Simulation summary

Q: What does r2SCAN with semicore states give for a Ga atom (bonded to 4 O at 1.85 to 1.88 Å) in a-Ga2O3 (defect-free, quenched sample 2) (remark: such values missed their lab check; a learned potential made the glass)?
A: The ⁷¹Ga NMR quadrupolar coupling parameter C_Q is -12.1 MHz.